compound	space group	case	theory	result
TaScN2	R3m	-	RPA@r²SCAN	formation energy per atom -1.67 eV/atom
In4RhPt	Pmmn	superlattice, 2/2 stacking	DFT (PBEsol)	formation energy per atom -0.39 eV/atom
Cu2PbO3	Pmmn	-	DFT (PBEsol)	formation energy per atom -0.70 eV/atom
Ir2CaSrO6	Amm2	superlattice, 1/1 stacking	HSEsol	theoretical bandgap energy 0.00 eV
In2Cu2Mg4SrBa	P4mm	superlattice, 2/2 stacking	DFT (PBEsol)	DOS near EF (about ±0.4 eV) 0.660 states/eV per atom
TaNbGaC	Pm	1 + 1 superlattice	DFT (PBEsol)	formation energy per atom -0.60 eV/atom
Co2Ag	I4/mmm	-	OFR2	magnetization M 1.10 μB per atom
InSmSe2	R-3m	-	DFT (PBEsol)	volumetric mass density 6.372 g/cc; nearest-neighbor distance averaged over all atoms 2.978 angstrom; unit-cell parameter a 4.200 angstrom; c 21.65 angstrom; average distance between Se and its 6 nearest neighbours 3.025 angstrom